{"formula": "monoclinic Zn6PbBeS8", "sg": "Cm", "case": "neutral zinc monovacancy (site 2 of 6), 32-atom cell, chemical potentials of the pure elements", "xc": "r2SCAN meta-GGA", "energy of formation [eV]": 3.5}
{"formula": "cubic Fr4ClBr3", "sg": "Pm-3m", "case": "neutral francium monovacancy (next to 6 Br), 32-atom cell, chemical potentials of the pure elements", "xc": "r2SCAN meta-GGA", "energy of formation [eV]": 5.2}
{"formula": "tetragonal RuY2LaCa", "sg": "P4/mmm", "case": "neutral lanthanum monovacancy, 30-atom cell, chemical potentials of the pure elements", "xc": "DFT (PBEsol)", "energy of formation [eV]": 2.0}
{"formula": "EuRhSi3", "sg": "I4mm", "case": "neutral Si vacancy (5-fold site), 25-atom cell, from the pure elements", "xc": "MACE-MPA-0 (machine-learned potential)", "energy of formation [eV]": 1.9}
{"formula": "tetragonal Al5Ru8Ti3", "sg": "I4mm", "case": "neutral aluminum monovacancy (site 5 of 5), 32-atom cell, chemical potentials of the pure elements", "xc": "DFT (PBEsol)", "energy of formation [eV]": 4.5}
{"formula": "CaCuAs", "sg": "P-6m2", "case": "neutral As vacancy, 24-atom cell, from the pure elements", "xc": "r2SCAN+D3(BJ)", "energy of formation [eV]": 4.0}
{"formula": "cubic BiZr6Sb", "sg": "Pm-3", "case": "neutral antimony monovacancy, 32-atom cell, chemical potentials of the pure elements", "xc": "HSE06 hybrid DFT", "remark": "doubtful: it includes the strain energy of another functional's geometry", "energy of formation [eV]": 4.7}
{"formula": "cubic AuNi4Sc", "sg": "F-43m", "case": "neutral gold monovacancy, 24-atom cell, chemical potentials of the pure elements", "xc": "r2SCAN meta-GGA", "energy of formation [eV]": 2.3}
{"formula": "trigonal Sn2Ti2ZrS10", "sg": "P3m1", "case": "neutral oxygen interstitial, 45-atom cell, chemical potentials of the pure elements", "xc": "r2SCAN+rVV10", "energy of formation [eV]": -1.0}
{"formula": "SnSSe", "sg": "P63mc", "case": "neutral Se interstitial, 24-atom cell, from the pure elements", "xc": "DFT-LDA", "remark": "doubtful", "energy of formation [eV]": 1.3}
{"formula": "triclinic Sn8Si7C", "sg": "P1", "case": "neutral antisite tin on the silicon sublattice (site 7 of 7), 32-atom cell, chemical potentials of the pure elements", "xc": "PET-OMat-S (machine-learned potential)", "energy of formation [eV]": 0.3}
{"formula": "MgLa2Pd2", "sg": "P4/mbm", "case": "neutral O interstitial, 30-atom cell, from the pure elements", "xc": "SCAN+rVV10", "remark": "doubtful: it includes the strain energy of another functional's geometry", "energy of formation [eV]": -5.4}
{"formula": "orthorhombic In6La5Sr", "sg": "Immm", "case": "neutral indium self-interstitial, 24-atom cell, chemical potentials of the pure elements", "xc": "DFT (PBEsol)", "energy of formation [eV]": 1.2}
{"formula": "tetragonal Pd9Nb2Sb", "sg": "P4/mmm", "case": "neutral palladium monovacancy (site 2 of 4), 24-atom cell, chemical potentials of the pure elements", "xc": "r2SCAN+rVV10+SOC", "energy of formation [eV]": 2.4}
{"formula": "cubic Cu5U", "sg": "F-43m", "case": "neutral antisite copper on the uranium sublattice, 24-atom cell, U-rich growth conditions", "xc": "PET-OMat-S (machine-learned potential)", "energy of formation [eV]": 0.4}
{"formula": "orthorhombic ZnCd4S4Te", "sg": "Imm2", "case": "neutral cadmium self-interstitial, 30-atom cell, chemical potentials of the pure elements", "xc": "DFT (PBEsol)", "energy of formation [eV]": 2.2}
{"formula": "rhombohedral SnIn2CaO6", "sg": "R3", "case": "neutral calcium self-interstitial, 30-atom cell, chemical potentials of the pure elements", "xc": "PET-MAD-S 1.6 (machine-learned potential)", "energy of formation [eV]": 0.6}
{"formula": "monoclinic Sn2TaSSe5", "sg": "Cm", "case": "neutral lithium interstitial, 27-atom cell, chemical potentials of the pure elements", "xc": "HSE06+D3(BJ)", "remark": "doubtful: it includes the strain energy of another functional's geometry", "energy of formation [eV]": -2.1}
{"formula": "hexagonal ZnTi3N", "sg": "P63/mmc", "case": "neutral hydrogen interstitial, 30-atom cell, chemical potentials of the pure elements", "xc": "r2SCAN+D3(BJ)-ATM", "energy of formation [eV]": -0.2}
{"formula": "Pd8In2Bi", "sg": "P4/mmm", "case": "neutral Bi interstitial, 33-atom cell, from the pure elements", "xc": "r2SCAN meta-GGA", "energy of formation [eV]": 1.6}
{"formula": "trigonal TiZr2S6", "sg": "P-3m1", "case": "neutral copper interstitial, 36-atom cell, chemical potentials of the pure elements", "xc": "PET-OMat-S (machine-learned potential)", "remark": "doubtful: it includes the strain energy of another functional's geometry", "energy of formation [eV]": 0.0}
{"formula": "Ti6PdBi", "sg": "Pm-3", "case": "neutral Bi vacancy, 32-atom cell, from the pure elements", "xc": "MS-PBEl", "remark": "doubtful: it includes the strain energy of another functional's geometry", "energy of formation [eV]": 3.5}
{"formula": "NaBeP", "sg": "P63/mmc", "case": "neutral P-on-Be antisite, 54-atom cell, from the pure elements", "xc": "DFT-LDA", "remark": "doubtful: it includes the strain energy of another functional's geometry", "energy of formation [eV]": 1.7}
{"formula": "monoclinic GaIn3N4", "sg": "Cm", "case": "neutral nitrogen monovacancy (site 3 of 8), 32-atom cell, chemical potentials of the pure elements", "xc": "SOGGA11", "remark": "doubtful: it includes the strain energy of another functional's geometry", "energy of formation [eV]": 1.1}
{"formula": "tetragonal Al4NiPtIr2", "sg": "P4mm", "case": "neutral antisite nickel on the iridium sublattice (8-fold site), 32-atom cell, chemical potentials of the pure elements", "xc": "DFT (PBEsol)", "energy of formation [eV]": 0.6}
{"formula": "InGa2Al2P5", "sg": "Cm", "case": "neutral P vacancy (next to 1 Al, 2 Ga and 1 In), 30-atom cell, from the pure elements", "xc": "r2SCAN+D4", "remark": "doubtful: it includes the strain energy of another functional's geometry", "energy of formation [eV]": 3.9}
{"formula": "tetragonal AgPd2Sc", "sg": "P4/mmm", "case": "neutral scandium monovacancy, 32-atom cell, chemical potentials of the pure elements", "xc": "r2SCAN+D3(BJ)", "energy of formation [eV]": 2.7}
{"formula": "rhombohedral Ga2In2P3As", "sg": "R3m", "case": "neutral hydrogen interstitial, 48-atom cell, chemical potentials of the pure elements", "xc": "r2SCAN meta-GGA", "energy of formation [eV]": 1.5}
{"formula": "monoclinic Ni6Fe5Si", "sg": "C2/m", "case": "neutral nickel monovacancy (next to 6 Fe, 4 Ni and 2 Si), 24-atom cell, chemical potentials of the pure elements", "xc": "DFT (PBEsol)", "energy of formation [eV]": 2.0}
{"formula": "monoclinic In2Cu9Ti", "sg": "C2/m", "case": "neutral indium monovacancy, 36-atom cell, chemical potentials of the pure elements", "xc": "DFT (PBEsol)", "energy of formation [eV]": 1.5}
{"formula": "cubic AlCu7", "sg": "Fm-3m", "case": "neutral copper monovacancy (next to 2 Al and 10 Cu), 32-atom cell, Cu-rich growth conditions", "xc": "PET-OMat-S (machine-learned potential)", "energy of formation [eV]": 1.1}
{"formula": "tetragonal La8SiBi5", "sg": "I-4", "case": "neutral oxygen interstitial, 28-atom cell, chemical potentials of the pure elements", "xc": "HSE06 hybrid DFT", "remark": "doubtful: it includes the strain energy of another functional's geometry", "energy of formation [eV]": -4.6}